| Compound | Symmetry | System | Theory | Remark | Result |
|---|---|---|---|---|---|
| SiC | P6<sub>3</sub>mc | P dopant on the C sublattice at the Si core of the 90° Shockley partial on the basal plane, 4H polytype, Burgers vector 1/3⟨1-100⟩, line along ⟨11-20⟩, glide plane (0001), core structure: glide set, with the single-period reconstruction, one defect per 12.3 Å of line | HSE06 on r2SCAN geometries | the same calculation in r2SCAN missed its lab check in Si | dislocation binding energy of the defect with charge +1, positive if attractive 1.63 eV |
| Si | Fd-3m | Co on Si's site at the 30° Shockley partial, Burgers vector 1/6⟨112⟩, line along ⟨110⟩, glide plane (111), core structure: glide set, with its core atoms paired along the line, one defect per 15.4 Å of line | dielectric-dependent r2SCAN hybrid on r2SCAN geometries | the same calculation in r2SCAN missed its lab check; for the charge and state that HSE06 prefers | dislocation binding energy of the defect with charge -1, positive if attractive 0.81 eV |